Calculated properties

Compound & Symmetry & System & Theory & Remark & Result & lab value \\
\hline
Ga2 Si1 Te1 & P3m1 & +1% biaxial strain in the (0001) plane & PBE+D3(BJ) & - & V/N 26.3 Å³/atom & - \\
Al4 As2 N1 P1 & Cm & +3% biaxial strain in the (001) plane & GFN1-xTB (tight binding) & - & strain energy 11.12 meV atom⁻¹; mean in-plane stress (negative in compression) 3.037 GPa & - \\
W2Mo5 & C2/m & -1.5% uniaxial strain along [001] & SevenNet-l3i5 (machine-learned potential) & - & V/N 16.0 Å³/atom & - \\
Bi2 Sn1 Sr1 & I4/mmm & +0.8% uniaxial strain along [110] & PET-OMAD-S (machine-learned potential) & - & V/N 30.1 Å³/atom & - \\
Al1 As2 B1 & R3m & +1.2% uniaxial strain along [1-100] & PBE & - & hole conductivity effective mass (directional harmonic mean) 0.192 m0; strain energy 1.149 meV atom⁻¹; longitudinal stress in uniaxial tension (+) or compression (−) 1.637 GPa & - \\
B2 NiMn & - & -4.5% uniaxial strain along [111], other dimensions held & MEAM (force field) & - & strain energy 22.94 meV atom⁻¹; longitudinal stress in uniaxial tension (+) or compression (−) -14.83 GPa & - \\
C2 Ca1 Cd1 O6 & R$\bar{3}$ & +1% biaxial strain in the (10-10) plane & PBEsol & - & m$_e$* 0.85 m0 & - \\
Cd1 S2 Sn1 & P4mm & at 0.5 GPa & rev-vdW-DF2 & - & ⟨v$_F$⟩ 3.813 10⁵ m/s & - \\
BaFe2Te3 & Cmcm & - & AM05 & doubtful: it includes the strain energy of another functional's geometry & ΔE$_f$ -0.45 eV atom⁻¹ & - \\
Ge2 S1 Se1 & - & 2D form, -1% biaxial strain in its plane & PBE & - & electron affinity χ 3.33 eV & - \\
Mo1 Nb1 O8 V2 & Cmmm & -1% biaxial strain in the (100) plane & PBE & - & unit-cell parameter a 6.654 Å; unit-cell edge length b 6.695 Å; lattice constant c 5.761 Å; mass per unit volume 5.418 g/cm³; average distance from each atom to its closest neighbor 1.954 Å; shortest bond length from O to its first coordination sphere 1.935 Å & - \\
In3 Sn1 & Cmmm & +1.5% biaxial strain in the (010) plane & LDA & without LO-TO splitting & highest phonon wavenumber at q = 0 (without LO–TO splitting) 115 1/cm & - \\
InAlSb2 & P-4m2 & - & PBE & without LO-TO splitting & highest phonon wavenumber at q = 0 (without LO–TO splitting) 298 1/cm & - \\
Ag1 F2 Li1 & R$\bar{3}$m & -1% uniaxial strain along [1-100] & PBE & - & wavenumber of the lowest-lying optical phonon at the Brillouin zone centre (negative if imaginary) 88.25 1/cm; one-third of the trace of the high-frequency dielectric tensor 3.846; mean long-wavelength refractive index 1.961 & - \\
wurtzite AlN & P63mc & -1% biaxial strain in the (0001) plane & PBE & - & unit-cell parameter a 3.097 Å; lattice constant c 5.043 Å; mass per unit volume 3.249 g/cm³; average distance from each atom to its closest neighbor 1.890 Å; shortest bond length from N to its first coordination sphere 1.890 Å; longest N–neighbour distance in the first coordination sphere 1.910 Å & unstrained AlN (2H, P63mc): density = 3.26 g/cm³; unstrained AlN (wurtzite, P63mc): a = 3.111, c = 4.978 Å (298 K) \\
Nb1 O4 V1 & I$\bar{4}$m2 & +0.5% biaxial strain in the (100) plane & LDA & - & net magnetization 0.30 μB per atom & - \\